Calculated properties

Crystal  Space group  Method  Result
praseodymium oxytelluride  #139  DFT-r2SCAN  number of 5p electrons per tellurium atom in filled states 4.8; Te 5p-band center vs. VBM (occupied states) -1.55 eV
MgPaPuO₆  #163  r2SCAN+U  number of 5f electrons per plutonium atom in filled states 4.6; Pu 5f-band center vs. VBM (occupied states) -1.68 eV; number of 2p electrons per oxygen atom in filled states 4.7; O 2p-band center vs. VBM (occupied states) -2.28 eV
Cd3Al2Si3O12  Ia-3d  DFT-r2SCAN  number of 4d electrons per cadmium atom in filled states 9.9; Cd 4d-band center vs. VBM (occupied states) -6.08 eV; number of 3p electrons per aluminum atom in filled states 0.7; Al 3p-band center vs. VBM (occupied states) -4.72 eV; number of 3p electrons per silicon atom in filled states 0.9; Si 3p-band center vs. VBM (occupied states) -4.37 eV
BaGaBi2  C2/c  r2SCAN+rVV10  number of 5p electrons per barium atom in filled states 6.0; normalized first moment of the occupied Ba 5p projected density of states about E_F -14.27 eV; number of 4s electrons per gallium atom in filled states 1.3; normalized first moment of the occupied Ga 4s projected density of states about E_F -6.52 eV; number of 4p electrons per gallium atom in filled states 2.2; number of 6s electrons per bismuth atom in filled states 1.8
HfCuGe  #194  DFT-r2SCAN  number of 5d electrons per hafnium atom in filled states 3.3; normalized first moment of the occupied Hf 5d projected density of states about E_F -2.80 eV; number of 3d electrons per copper atom in filled states 9.7; normalized first moment of the occupied Cu 3d projected density of states about E_F -3.92 eV; number of 4s electrons per germanium atom in filled states 1.3; normalized first moment of the occupied Ge 4s projected density of states about E_F -9.87 eV
SrRuO3  Cmmm  DFT-r2SCAN  number of 4d electrons per ruthenium atom in filled states 6.0; normalized first moment of the occupied Ru 4d projected density of states about E_F -4.26 eV; number of 2p electrons per oxygen atom in filled states 5.0; normalized first moment of the occupied O 2p projected density of states about E_F -4.37 eV
NdPtSb  #186  DFT-r2SCAN  number of 5d electrons per neodymium atom in filled states 2.1; normalized first moment of the occupied Nd 5d projected density of states about E_F -3.00 eV; number of 5d electrons per platinum atom in filled states 9.1; normalized first moment of the occupied Pt 5d projected density of states about E_F -3.61 eV; number of 5s electrons per antimony atom in filled states 1.5; normalized first moment of the occupied Sb 5s projected density of states about E_F -10.39 eV
C₁₀H₁₈O₆Zn  #14  r2SCAN+rVV10  number of 3d electrons per zinc atom in filled states 10; Zn 3d-band center vs. VBM (occupied states) -3.91 eV; number of 1s electrons per hydrogen atom in filled states 0.6; H 1s-band center vs. VBM (occupied states) -5.39 eV; number of 2p electrons per carbon atom in filled states 2.7; C 2p-band center vs. VBM (occupied states) -4.93 eV
CaBiGa₂O₆  #146  DFT-r2SCAN  number of 6s electrons per bismuth atom in filled states 1.5; Bi 6s-band center vs. VBM (occupied states) -8.64 eV; number of 6p electrons per bismuth atom in filled states 1.3; Bi 6p-band center vs. VBM (occupied states) -4.00 eV; number of 4s electrons per gallium atom in filled states 0.5; Ga 4s-band center vs. VBM (occupied states) -6.34 eV
Mn3B7O13F  R3c  r2SCAN+U  number of 2p electrons per fluorine atom in filled states 5.8; F 2p-band center vs. VBM (occupied states) -4.90 eV
Zr₃Ni₅  #123  DFT-r2SCAN  number of 4d electrons per zirconium atom in filled states 3.2; normalized first moment of the occupied Zr 4d projected density of states about E_F -2.45 eV; number of 3d electrons per nickel atom in filled states 8.8; normalized first moment of the occupied Ni 3d projected density of states about E_F -1.87 eV
C16H16Cl2O2Sn  Cc  r2SCAN+rVV10  number of 2p electrons per carbon atom in filled states 2.9; C 2p-band center vs. VBM (occupied states) -3.79 eV; number of 2p electrons per oxygen atom in filled states 4.7; O 2p-band center vs. VBM (occupied states) -3.57 eV; number of 3p electrons per chlorine atom in filled states 5.1; Cl 3p-band center vs. VBM (occupied states) -2.67 eV
C₁₆H₁₄N₄OS  #2  r2SCAN+rVV10  number of 2p electrons per nitrogen atom in filled states 3.1; N 2p-band center vs. VBM (occupied states) -4.47 eV; number of 3p electrons per sulfur atom in filled states 4.0; S 3p-band center vs. VBM (occupied states) -2.86 eV
Y₅Ru₂Te₂  #64  r2SCAN+rVV10  number of 4d electrons per yttrium atom in filled states 2.0; normalized first moment of the occupied Y 4d projected density of states about E_F -2.33 eV; number of 4d electrons per ruthenium atom in filled states 7.5; normalized first moment of the occupied Ru 4d projected density of states about E_F -2.03 eV; number of 5s electrons per tellurium atom in filled states 1.7; normalized first moment of the occupied Te 5s projected density of states about E_F -12.36 eV
La3AgSiS7  P63  DFT-r2SCAN  number of 4d electrons per silver atom in filled states 9.8; Ag 4d-band center vs. VBM (occupied states) -3.58 eV; number of 5d electrons per lanthanum atom in filled states 1.7; number of 4f electrons per lanthanum atom in filled states 0.2; La 4f-band center vs. VBM (occupied states) -1.32 eV; number of 3p electrons per silicon atom in filled states 2.2
YbCuGe  P63/mmc  DFT-r2SCAN  number of 4s electrons per germanium atom in filled states 1.3; normalized first moment of the occupied Ge 4s projected density of states about E_F -8.61 eV; number of 4p electrons per germanium atom in filled states 3.3; normalized first moment of the occupied Ge 4p projected density of states about E_F -2.31 eV